First-principles data

We ran r2SCANh on BaCa23Ti4O32 (space group Cmmm) and found that its calculated bandgap energy is 4.64 eV.
When Sc2PtSn (space group Fm-3m) is calculated with r2SCAN+rVV10, the mass density is 8.45 g/cc, the decomposition energy (negative if stable) is 165 meV per atom, the cohesive energy Ec is 5.39 eV per atom and the electronic density of states at the Fermi level N(EF) is 0.58 per eV per atom.
We ran DFT (r2SCAN) on MgGa16Sn8O40 (space group Pm) (no spin) and found that its mass density is 5.93 g/cc and its cohesive energy Ec is 4.78 eV per atom.
We ran DFT (r2SCAN) on NbMo2Si6 (space group I4/mmm) and found that its enthalpy of formation is -0.45 eV per atom.